Simulation summary

CdInSbS in R3m, (11-20) surface, ending in CdInSbS over CdInSbS by r2SCAN+rVV10 → out-of-plane displacement of outer cadmium atoms (positive away from the slab centre) -0.73 Å, out-of-plane displacement of outer indium atoms (positive away from the slab centre) -0.41 Å, out-of-plane displacement of outer antimony atoms (positive away from the slab centre) 0.54 Å, out-of-plane displacement of outer sulfur atoms (positive away from the slab centre) -0.32 Å